When MgCa3O12 [C2] is calculated with PBEsol+D3(BJ) (remark: doubtful: it includes the strain energy of another functional's geometry), the ΔE_mix vs. Aea2 CaO3 and Aea2 MgO3 is -5.983 meV atom⁻¹.